crystal & symmetry & system & method & remark & result \\
\hline
C4H3KN2O4(100) slab & C2/c, monoclinic & OH-terminated, with O beneath, from the bulk band edges & r²SCAN+rVV10 & - & electron affinity 3.05 eV \\
CaBi2O4 & C2/m, monoclinic & native Bi interstitial & r²SCAN with HSE06 band edges & further charges may be stable & zero phonon line (hole capture at charge -1) 2.27 eV; relaxation energy (hole capture at charge -1) 0.58 eV; mean phonon energy (hole capture at charge -1) 43 meV; lower bound on the Huang Rhys factor (hole capture at charge -1) 13.6; classical barrier to nonradiative capture (hole capture at charge -1) 1.23 eV; emission peak if radiative (hole capture at charge -1) 1.69 eV \\
SrZr(PO4)2 & P-1 & La on Sr's site & r²SCAN with HSE06 band edges & further charges may be stable & unpaired electrons (charge +1) 0.00; unpaired electrons (charge 0) 1 \\
InGaZnO4 & P2/m & N on O's site next to a vacancy of Ga, an ordered alloy & HSE & the host may rearrange around N_O–v_Ga(+2) & net spin moment (charge +2) 0 μB \\